Simulation summary

At the PBEsol level, orthorhombic Al2B2PN3 [Fmm2, orthorhombic] (remark: doubtful: the cell and its end members may not have kept one structure) shows a ΔE_mix vs. P-4m2 AlBN2 and P-4m2 AlBP2 of 268.5 meV/atom.